Calculated properties

Calculations on Fe<sub>3</sub>Co<sub>2</sub>Pt in P4/mmm, No. 123 with r2SCAN (remark: doubtful: it includes the strain energy of another functional's geometry) yield a ΔH<sub>f</sub> of -0.20 eV atom⁻¹.
With PBEsol, we obtain for ordered Sr<sub>0.5</sub>Ca<sub>1.5</sub>ZnN<sub>2</sub> in Amm2, No. 38 (-0.75% biaxial strain in the (001) plane) an atomic volume of 16.3 Å³ per atom.
Calculations on NiGe in F-43m with LAK (remark: doubtful: it includes the strain energy of another functional's geometry) yield a ΔH<sub>f</sub> of 0.43 eV atom⁻¹.
With HSE06, we obtain for an atomically thin sheet of C (+1% uniaxial strain in its plane, at right angles to a shortest lattice vector, other dimensions held) (remark: doubtful) a work function Φ of 4.35 eV.